| crystal | theory | remark | vacuum WF of the gate electrode with the dielectric removed [eV] | work of adhesion W_ad for rigid separation [J/m²] |
|---|---|---|---|---|
| CaW gate on Al2O3 | r2SCAN | a learned potential made the glass | 2.807 | 2.626 |
| W3Bi on amorphous Al2O3 | r2SCAN | a learned potential made the glass | 4.067 | 0.235 |
| crystalline Ir3Pt gate on HfSiO4 | r2SCAN | a learned potential made the glass | 5.591 | 0.965 |
| Zr3Ta gate on HfO2 | r2SCAN | a learned potential made the glass | 3.410 | 3.662 |